r2SCAN on HSE06 geometries gives Ga-site Rh (RhGa) in GaN (gallium mononitride) (charge +1, spin 1/2, about C1 symmetry, nucleus: Ga with 4 N at 1.93 to 1.99 Å, 3.24 Å from the atom with the most spin) a quadrupole coupling eQVzz/h of ⁶⁹Ga of 13.5 MHz and a net spin on the atom (in its Voronoi cell) of 0.005 electrons.